Compound	Case	Method	Remark	in vacuo electronic energy contribution to the free energy of activation at 25 °C [kJ mol⁻¹]	ΔΔG‡_solv (continuum model, 25 °C) [kJ mol⁻¹]	Zero-point correction to the Gibbs free energy barrier at 25 °C [kJ mol⁻¹]	Thermal enthalpy correction to ΔG‡ (excluding ZPE) at 25 °C [kJ mol⁻¹]	−TΔ‡S (25 °C) [kJ mol⁻¹]
F⁻-assisted Ge–Si bond oxidation by H2O2 in water for the Ge(SiH3)(OH)2-SiH3 cluster model of SiGe	stepwise oxidation mechanism, with 3 additional explicit waters, etchant as a preformed complex at 1 M	ωB97M-V/SMD//B3LYP-D4	this method missed its lab check; ωB97M-V's barriers for Ge and SiGe are far above those from measured etch rates	51.5	20.7	-5.9	-0.8	3.8
the aqueous cleavage of the Si-H bond of Si(OH)3-H by OH⁻	3 further explicit waters, etchant at 1 mol/L, associative path	ωB97M-V/SMD//B3LYP-D4	this method missed its lab check	68.7	-6.3	-11.9	-0.4	-0.2
Si-Ge bond breaking by OH⁻(aq) in SiGe modeled as a SiH3-GeH3 cluster	1 M etchant, 3 more waters treated explicitly, associative channel	ωB97M-V/SMD//B3LYP-D4	this method missed its lab check; ωB97M-V's barriers for Ge and SiGe are far above those from measured etch rates	-67.6	54.8	12.4	-3.4	56.6
aqueous oxidation of the Ge-Ge bond of GeH2(GeH3)-GeH3 (a cluster model of germanium) by H2O2 with H3O⁺	3 additional explicit water molecules, 1 M preassociated etchant, single-step oxidation	ωB97M-V/SMD//B3LYP-D4	this method missed its lab check; probably too high, as this functional overestimates saddles with a long O-O bond; ωB97M-V's barriers for Ge and SiGe are far above those from measured etch rates	42.1	61.2	-4.0	3.0	45.9
water attack on cluster-modeled SiO2 (SiF3-OSi(OH)3) with Si-O bond rupture in aqueous solution	neat H₂O, associative path, 3 added explicit H₂O	ωB97M-V/SMD//B3LYP-D4	this method missed its lab check	46.8	-79.4	6.0	-6.1	59.9
aqueous Si-Si bond oxidation by H2O2 with added NH3 in the SiH2(SiH3)-SiH3 cluster used to model silicon	stepwise oxidation mechanism, with 3 additional explicit waters, etchant as a preformed complex at 1 M	ωB97M-V/SMD//B3LYP-D4	this method missed its lab check	41.4	-14.0	5.6	0.7	52.4
cleavage of the Ge–Si bond by aqueous F⁻ in the Ge(GeH3)(SiH3)(OH)-SiH3 cluster model of SiGe	3 additional explicit water molecules, 1 M etchant, direct pathway without adduct formation	ωB97M-V/SMD//B3LYP-D4	this method missed its lab check; rough, as its top isn't a saddle; ωB97M-V's barriers for Ge and SiGe are far above those from measured etch rates	-0.4	77.9	4.3	-2.1	60.6
water attack on cluster-modeled SiGe (GeH(GeH3)2-SiH3) with Ge-Si bond rupture in aqueous solution	microsolvated by 3 additional waters, in pure water, direct adduct-free channel	ωB97M-V/SMD//B3LYP-D4	this method missed its lab check; ωB97M-V's barriers for Ge and SiGe are far above those from measured etch rates	228.9	-68.4	-1.6	2.1	40.9